First-principles data

a single Sb adatom on Rh(100) / r2SCAN+rVV10 (remark: this method missed its lab check on barriers; the program warned about an electronic state) / adatom migration barrier for hopping in the most favorable direction 1.065 eV / exchange diffusion barrier with a surface atom 1.601 eV